DFT results

We ran r2SCAN with a full core hole on an O atom (neighbours Zn at 1.91 Å (which has 4 O), Zn at 1.96 Å (4 O), In at 2.09 Å (5 O)) in a-InGaZnO4 (low density, 4.75 g/cc) (defect-free, quenched sample 2, 1 eV broadening, energy scale calibrated to ZnO's measured peak) (remark: not checked against measurements; a learned potential made the glass) and found that its peak cross-section of the O K-edge absorption (1st of 4 peaks) is 0.92 Mb, its peak cross-section of the O K-edge absorption (2nd of 4 peaks) is 0.64 Mb, its peak cross-section of the O K-edge absorption (3rd of 4 peaks) is 0.58 Mb and its peak cross-section of the O K-edge absorption (4th of 4 peaks) is 0.43 Mb.